compound; space group; system; method; result
platinum dialuminide; -; slab cut parallel to the (110) plane, thickness ≈ 8 Å, In substituted for the outermost Al; WC; work function 4.39 eV
monoclinic ordered NiCl1.5Br0.5; #12; 2D sheet, 1-layer; r²SCAN+rVV10; electron affinity 4.98 eV
monoclinic S4Se2Sn3; #8; -; PET-OMat-S+D3(BJ) (machine-learned potential); energy of formation -0.48 eV per atom
Sn2S3Se; Imm2; -; HSE06@PBE; computed band gap 1.33 eV